{"formula": "ReRbCl6", "sg": "R-3, rhombohedral", "case": "biaxially strained by +0.5% in the (10-10) plane", "xc": "r²SCAN", "remark": "without LO-TO splitting", "highest zone-center phonon frequency [cm-1]": 372}
{"formula": "HgGeS", "sg": "P3m1, trigonal", "xc": "r²SCAN+rVV10", "remark": "without LO-TO splitting", "highest zone-center phonon frequency [cm-1]": 378}